Simulation summary

According to PBE+D3(BJ), a sheet of In₂SeS (P3m1) (1L) has an energy of cleavage of 0.3 J/m^2.

At the r2SCAN level, a (112̄0) slab of MoSiC₂ (P6₃mc) (4.6 Å slab) shows a N(E) within ~0.2 eV of E_F of 0.310 states/eV per atom.

According to PBE, the point defect C(N) (next to 6 Al) in Sc₄Al₃N₇ (Immm) (with 7.14% carbon) (remark: doubtful) has a total spin magnetic moment of the cell of 0.146 Bohr magnetons and a largest local spin magnetic moment μ_spin of 0.079 Bohr magnetons.

According to optB88-vdW, NbWSi₄ (Cmmm) has a N(E) within ~0.4 eV of E_F of 0.272 states/eV per atom.